Calculated properties

Crystal  Symmetry  Theory  Result
Li4Ga2Si2O9  P1, no. 1  r2SCAN  theoretical density 3.31 g/cm³; decomposition energy (negative if stable) 40 meV/atom; cohesive energy per atom 5.28 eV/atom
Re2BeAlSi2  P4mm  r2SCAN  theoretical density 10.15 g/cm³; cohesive energy per atom 5.64 eV/atom; N(E_F) 0.573 per eV per atom
K2SeBr6  P4/mnc, no. 128  r²SCAN+rVV10  theoretical density 3.83 g/cm³; decomposition energy (negative if stable) -49 meV/atom; cohesive energy per atom 2.51 eV/atom
KNbTe2  P6_3/mmc, no. 194  r2SCAN  theoretical density 5.66 g/cm³; cohesive energy per atom 3.74 eV/atom
Cs2PdF5  P4/mmm, no. 123  r2SCAN  theoretical density 4.41 g/cm³; decomposition energy (negative if stable) 5 meV/atom; cohesive energy per atom 3.60 eV/atom; N(E_F) 0.07 per eV per atom
Ni3GaAl4Si  P3m1, no. 156  r2SCAN  theoretical density 4.87 g/cm³; decomposition energy (negative if stable) 73 meV/atom; cohesive energy per atom 4.44 eV/atom; N(E_F) 0.37 per eV per atom
SrLuRuH5  Imm2  r2SCAN  theoretical density 6.52 g/cm³; decomposition energy (negative if stable) 126 meV/atom; cohesive energy per atom 3.57 eV/atom
BaCa2PbH2  P-3m1, no. 164  r2SCAN  theoretical density 4.02 g/cm³; decomposition energy (negative if stable) 144 meV/atom; cohesive energy per atom 2.87 eV/atom
K2NbOBr4  P4mm, no. 99  r²SCAN+rVV10  theoretical density 3.64 g/cm³; decomposition energy (negative if stable) 9 meV/atom; cohesive energy per atom 4.04 eV/atom
Li2Mg4Ag2Si3  Immm  r2SCAN  theoretical density 3.53 g/cm³; decomposition energy (negative if stable) 80 meV/atom; cohesive energy per atom 2.84 eV/atom; N(E_F) 0.11 per eV per atom
AgScS2  Pbcn, no. 60  r²SCAN+rVV10  theoretical density 4.80 g/cm³; cohesive energy per atom 4.75 eV/atom
RbTl3Br4  Pm-3m, no. 221  r²SCAN+rVV10  theoretical density 5.74 g/cm³; decomposition energy (negative if stable) 26 meV/atom; cohesive energy per atom 2.91 eV/atom